DFT results

r2SCAN predicts that Ni2PdGe [I4/mcm] has a calculated E_g of 0.0 eV. HSE06 gives CsRbLi2Cl4 [P4mm] a calculated E_g of 6.5 eV. HSE06 predicts that hexagonal HfNbHS₄ [P6₃/mmc, no. 194] has a calculated E_g of 1.4 eV. GW (G₀W₀@r²SCAN) predicts that RbHTeO3 [P-1] has a calculated E_g of 5.7 eV.